{"compound": "the gas-phase dissociation EtC≡CEt → CH3CH2CCCH2CH2 + H", "system": "parent molecule: 3-hexyne", "method": "ωB97M-V//ωB97X-D3(BJ)", "remark": "not checked against measurements", "bond dissociation energy at 0 K [eV]": 4.32}
{"compound": "the gas-phase dissociation SnMe3(SMe) → SnMe2(SMe) + CH3", "method": "B2GP-PLYP-D3(BJ)//ωB97X-D3(BJ)", "remark": "not checked against measurements", "bond dissociation energy at 0 K [eV]": 2.82}
{"compound": "the gas-phase dissociation IrCp(CO)(py) → Ir(CO)(py) + Cp", "system": "py: pyridine", "method": "r²SCAN-D4//ωB97X-D3(BJ)", "remark": "not checked against measurements", "bond dissociation energy at 0 K [eV]": 3.04}
{"compound": "gas-phase dissociation nBuNH2 → CH3CH2CH2CHNH2 + H", "system": "parent molecule: butylamine", "method": "ωB97M-V//ωB97X-D3(BJ)", "remark": "not checked against measurements", "bond dissociation energy at 0 K [eV]": 3.86}